gas-phase reaction Si(CH3)3(OC(CH3)(CHC(CH3)(O))) → Si(CH3)3(OH) + CH3C(O)CHCCH2
functional: optB88-vdW//PBE0-D3(BJ)
remark: not checked against measurements
reaction enthalpy at 298 K: 122.5 kJ mol⁻¹

substitutional Ge_(1−x)In_x (Fd-3m, x = 3.12%, [In] = 1.4×10²¹ cm⁻³), periodically repeated neutral dopants, lattice constants fixed at the undoped r2SCAN values, no SOC, L-point conduction band edge
functional: HSE06 on r2SCAN geometries
remark: not checked against measurements
Fermi velocity relative to that of the undoped band, corrected for supercell zone folding: 1.01
Bloch spectral weight of the unfolded band at the Fermi level E_F: 81 %
In contribution to the band at the Fermi level: 7.1 %
Fermi-surface band character from the original atom on the dopant site, before substitution: 3.1 %

amorphous SiO2 with 4.1 OH per nm², band of the symmetric C-H stretch of CH3 bonded to N (2 modes per cell) at the reacting site after the step O-H* + O-Hf(NEtMe)3* → (O)2Hf(NEtMe)2* + HNEtMe (earlier: Hf(NEtMe)4 binds at O-H and loses NEtMe as HNEtMe), 1.5 nm² cell
functional: r2SCAN+rVV10
remark: such values missed their lab check in r2SCAN+rVV10; one small patch, and a learned potential made the glass; the product may have lower forms
mean harmonic wavenumber weighted by IR intensity: 2961 cm-1
Morse-estimated fundamental ν_01: 2827 cm-1
harmonic freq. (deuterated, H → D): 2124 cm-1

hafnium disilicide in Cmcm, (010) face, C49 structure, axes c < a < b, 21.9 Å slab, relaxed in the 1×1 cell, cut between atomic planes 1.55 Å apart, with Si outermost on both sides, for the outermost Si atom
functional: r²SCAN
atomic displacement along the outward surface normal from the bulk-truncated position: -0.23 angstrom
in-plane displacement from the bulk position: 0.00 angstrom
q_Bader: -0.85 e
minimum Si-Hf distance: 2.64 angstrom

180° domain wall on (100) in polar orthorhombic (Pca21) Hf0.5Zr0.5O2, with the tetragonal pattern kept and the polar layers in register, cations ordered in planes that alternate along c, at -1% biaxial strain across the polar axis
functional: r2SCAN+rVV10
remark: not checked against measurements
polarization discontinuity across the wall, O retained in its cation tetrahedron: 114.2 μC/cm2
expansion normal to the domain wall: 1 pm

gas-phase ion-pair formation e⁻ + CH2FCH=CH2 → allyl⁺ + F⁻ + e⁻, parent molecule: 3-fluoropropene, allyl: allyl radical
functional: ωB97M-V//ωB97X-D3(BJ)
remark: not checked against measurements
thermodynamic energy threshold E_thr at 0 K: 8.85 eV

gas-phase reaction AlMeCl2(OH2) → AlMeCl2 + H2O
functional: PBE0-D3(BJ)
remark: this method missed its lab check
enthalpy of bond dissociation at 298 K: 97.6 kJ mol⁻¹
molar reaction entropy Δ_rS_m at 298 K and 1 bar: 138 J/(mol K)

the reaction SiH2I* → SiHI* + H* on Si-terminated TaSi2(10-12)
functional: optB88-vdW//rev-vdW-DF2
remark: not checked against measurements
ΔE_rxn (species adsorbed separately): -0.19 eV

osmium in P6_3/mmc, migration of the oxygen interstitial, parallel to [001] (fastest direction), O2 pressure of 1 bar, dilute-solution approximation, ignoring compound precipitation
functional: RPBE + harmonic transition-state theory on rescaled r2SCAN geometries and vibrations
remark: the same calculation in r2SCAN missed its lab check on diffusivities; reaching this path from the most stable site may cost more
log₁₀ of the permeability Φ (atoms m⁻¹ s⁻¹) at 100 °C: -41.2
log₁₀ of the permeability Φ (atoms m⁻¹ s⁻¹) at 400 °C: -15.1
log₁₀ of the permeability Φ (atoms m⁻¹ s⁻¹) at 800 °C: -2.9

gaseous MnH(CO)3, name: tricarbonylhydridomanganese
functional: ωB97M-V//ωB97X-D3(BJ)
remark: spin-contaminated
contribution of carbon 2p atomic orbitals to the molecular orbital holding the excess electron in the relaxed anion: 47 %
contribution of oxygen 2p atomic orbitals to the molecular orbital holding the excess electron in the relaxed anion: 25 %
contribution of manganese 3d atomic orbitals to the molecular orbital holding the excess electron in the relaxed anion: 23 %
contribution from outside the free atoms' occupied shells to the extra electron's orbital in the optimised anion: 5 %
r_rms (added-electron orbital, anion at its optimized geometry): 1.8 angstrom

amorphous In-Ga-Zn oxide (In:Ga:Zn = 1:1:4), Zn atom (bonded to 3 O; to 4 O without the defect; 2.54 Å from the defect) at an O vacancy holding one H (charge -1; as H on metal; the missing O was bonded to 1 Ga and 2 Zn; nearest metals Ga at 1.9 Å, Zn at 2.0 Å, Zn at 2.5 Å, Zn at 3.5 Å and Zn at 3.6 Å)
functional: r²SCAN
remark: not checked against measurements; a learned potential made the glass; metals trap two of the electrons, and in HSE06 such forms are almost never as stable as charge +1; includes a lasting rearrangement of the glass; without the cell's charged background, about 0.2 eV higher per unit of positive charge; with the core hole its sign may differ
Zn 1s binding energy shift in the initial-state approximation, relative to the Zn mean in the pristine film: 0.67 eV
initial-state zinc 1s core-electron binding energy minus that of the same atom without the defect: 1.10 eV

bare W(110) surface, bis(tert-butylimido)bis(dimethylamido)molybdenum adsorbed on a full inhibitor layer of butanethiol (bound by BuSH → C4H9* + S* + ½ H2; 2.7 per nm²), cell footprint 1.48 nm², gas pressure set to 10 Pa
functional: transition-state theory on r2SCAN+rVV10
remark: not checked against measurements; the inhibitors move aside, over an unknown barrier; with estimated vibrations
log10 of the equilibrium site occupancy (fraction of sites) by the intact molecule at 250 °C, neglecting reactions: -8.2